DFT results

At the r²SCAN with a full core hole level, an O atom (neighbours Ga at 1.95 Å (which has 4 O), Ga at 1.99 Å (5 O), Zn at 2.01 Å (4 O), In at 2.23 Å (5 O)) in amorphous InGaZnO4 quenched at 270 K/ps (non-defective cell, melt-quench realization 4, spectrum broadened by 1 eV, photon energies calibrated using the experimental ZnO peak) (remark: such values missed their lab check; a learned potential made the glass) shows an oxygen K-edge photoabsorption onset (defined by σ reaching 0.25 Mb) of 532.32 eV, a center of mass of the O K-edge XAS spectrum between 528 and 548 eV of 538.82 eV, a 1st peak energy in O K-XANES (of 3 peaks) of 533.9 eV, an absorption peak position E_peak at the O K edge (peak 2 of 3) of 539.8 eV and an E_peak (O K-edge absorption, peak 3 of 3) of 545.6 eV. At the LAK with a full core hole on r²SCAN geometries level, an O atom (neighbours Zn at 1.96 Å (which has 4 O), Zn at 1.99 Å (5 O), Zn at 2.07 Å (4 O), In at 2.18 Å (5 O)) in amorphous 5:1:6 indium-gallium-zinc oxide (non-defective cell, melt-quench realization 4, spectrum broadened by 1 eV, photon energies calibrated using the experimental ZnO peak) (remark: such values missed their lab check; a learned potential made the glass) shows an oxygen K-edge photoabsorption onset (defined by σ reaching 0.25 Mb) of 531.67 eV, a center of mass of the O K-edge XAS spectrum between 528 and 548 eV of 538.64 eV, a 1st peak energy in O K-XANES (of 4 peaks) of 533.0 eV, an absorption peak position E_peak at the O K edge (peak 2 of 4) of 534.8 eV, an E_peak (O K-edge absorption, peak 3 of 4) of 541.4 eV and an O K-edge XANES peak energy (peak 4 of 4) of 546.1 eV.